Ta6AlSb (tantalum aluminum antimonide) (#200) / r2SCAN / 11 component of the elastic stiffness tensor in Voigt notation 296 GPa / 12 component of the elastic stiffness tensor in Voigt notation 141 GPa / 44 component of the elastic stiffness tensor in Voigt notation 39.6 GPa
Cs3OCl (#62) / r²SCAN+rVV10 / 44 component of the elastic stiffness tensor in Voigt notation 7.7 GPa / 55 component of the elastic stiffness tensor in Voigt notation 7.8 GPa / 66 component of the elastic stiffness tensor in Voigt notation 12.8 GPa
Pd-Ag-Au-Al compound PdAgAuAl (#99) / r2SCAN / 11 component of the elastic stiffness tensor in Voigt notation 171 GPa / 12 component of the elastic stiffness tensor in Voigt notation 122 GPa / 13 component of the elastic stiffness tensor in Voigt notation 123 GPa / 33 component of the elastic stiffness tensor in Voigt notation 157 GPa / 44 component of the elastic stiffness tensor in Voigt notation 58.8 GPa / 66 component of the elastic stiffness tensor in Voigt notation 46.4 GPa
thortveitite-type Mn2As2O7 / r²SCAN+U / 11 component of the elastic stiffness tensor in Voigt notation 179 GPa / 12 component of the elastic stiffness tensor in Voigt notation 75.0 GPa / 13 component of the elastic stiffness tensor in Voigt notation 88.0 GPa / 22 component of the elastic stiffness tensor in Voigt notation 149 GPa / 23 component of the elastic stiffness tensor in Voigt notation 102 GPa / 33 component of the elastic stiffness tensor in Voigt notation 170 GPa
Sr4CrNb3O12 (strontium chromium niobium oxide) (#229) / r²SCAN+U / 11 component of the elastic stiffness tensor in Voigt notation 340 GPa / 12 component of the elastic stiffness tensor in Voigt notation 105 GPa / 44 component of the elastic stiffness tensor in Voigt notation 84.1 GPa
U-Pd-Ga compound U4PdGa12 (#229) / r2SCAN / 11 component of the elastic stiffness tensor in Voigt notation 176 GPa / 12 component of the elastic stiffness tensor in Voigt notation 55.4 GPa / 44 component of the elastic stiffness tensor in Voigt notation 75.0 GPa
ZnMnIn2F6 (zinc manganese indium fluoride) (#225) / r²SCAN+U / 11 component of the elastic stiffness tensor in Voigt notation 122 GPa / 12 component of the elastic stiffness tensor in Voigt notation 58.0 GPa / 44 component of the elastic stiffness tensor in Voigt notation 17.1 GPa
InLiSi2O6 pyroxene / r2SCAN / 44 component of the elastic stiffness tensor in Voigt notation 71.4 GPa / 55 component of the elastic stiffness tensor in Voigt notation 58.0 GPa / 66 component of the elastic stiffness tensor in Voigt notation 74.4 GPa / 15 component of the elastic stiffness tensor in Voigt notation 14.3 GPa / 25 component of the elastic stiffness tensor in Voigt notation 10.4 GPa / 35 component of the elastic stiffness tensor in Voigt notation 2.6 GPa
Ba2Ge5N8 (Pmn21) / r2SCAN / 44 component of the elastic stiffness tensor in Voigt notation 77.4 GPa / 55 component of the elastic stiffness tensor in Voigt notation 71.0 GPa / 66 component of the elastic stiffness tensor in Voigt notation 47.7 GPa
Mg-Mn compound Mg13Mn (#12) / r2SCAN / 44 component of the elastic stiffness tensor in Voigt notation 22.7 GPa / 55 component of the elastic stiffness tensor in Voigt notation 23.9 GPa / 66 component of the elastic stiffness tensor in Voigt notation 21.9 GPa / 15 component of the elastic stiffness tensor in Voigt notation -2.6 GPa / 25 component of the elastic stiffness tensor in Voigt notation 5.8 GPa / 35 component of the elastic stiffness tensor in Voigt notation -1.9 GPa
Sr6Se5 (strontium selenide) (#12) / r²SCAN+rVV10 / 11 component of the elastic stiffness tensor in Voigt notation 72.2 GPa / 12 component of the elastic stiffness tensor in Voigt notation 19.9 GPa / 13 component of the elastic stiffness tensor in Voigt notation 24.9 GPa / 22 component of the elastic stiffness tensor in Voigt notation 72.1 GPa / 23 component of the elastic stiffness tensor in Voigt notation 25.0 GPa / 33 component of the elastic stiffness tensor in Voigt notation 66.9 GPa
La4IrSn8 (Pmm2) / r2SCAN / 44 component of the elastic stiffness tensor in Voigt notation 30.2 GPa / 55 component of the elastic stiffness tensor in Voigt notation 31.4 GPa / 66 component of the elastic stiffness tensor in Voigt notation 45.1 GPa